Formula & Space group & Case & Method & Remark & Result \\
\hline
WMoTe₄ (tungsten molybdenum telluride) & - & sheet, +2.4% biaxial strain in its plane & Stillinger-Weber (force field) & - & energy relative to the unstrained cell 13.24 meV/atom; mean in-plane stress, positive in tension 2.287 N/m \\
W₂MoSi₆ (tungsten molybdenum silicide) & C222 & +0.5% biaxial strain in the (001) plane & rev-vdW-DF2 & - & energy relative to the unstrained cell 0.800 meV/atom; mean in-plane stress, positive in tension 1.982 GPa \\
Al₂B₃N₂P₃ & Cm & +1.5% uniaxial strain along [010] & DFT (LDA) & doubtful & energy relative to the unstrained cell 2.404 meV/atom \\
FeCo₂CSn & P4/mmm & +1.12% shear strain between [001] and [110] & SevenNet-0 (machine-learned potential) & - & energy relative to the unstrained cell 0.092 meV/atom; shear stress 0.229 GPa \\
NaGdO₂ (sodium gadolinium oxide) & I4₁/amd & +2% biaxial strain in the (001) plane & PET-OMat-S (machine-learned potential) & - & energy relative to the unstrained cell 6.763 meV/atom; mean in-plane stress, positive in tension 3.682 GPa \\
ZrHfTi₂O₈ (zirconium hafnium titanium oxide) & P1̄ & -1% biaxial strain in the (001) plane & CHGNet 0.3.0 (machine-learned potential) & - & energy relative to the unstrained cell 2.192 meV/atom; mean in-plane stress, positive in tension -2.977 GPa \\
YNaAsBr & P4/mmm & -1% biaxial strain in the (001) plane & DFT (PBEsol) & - & energy relative to the unstrained cell 2.608 meV/atom; mean in-plane stress, positive in tension -1.659 GPa \\
NaLiCu₂Se₂ (sodium lithium copper selenide) & P4mm & +1.5% uniaxial strain along [001] & DFT (PBEsol) & - & energy relative to the unstrained cell 0.222 meV/atom; uniaxial stress, positive in tension 0.346 GPa \\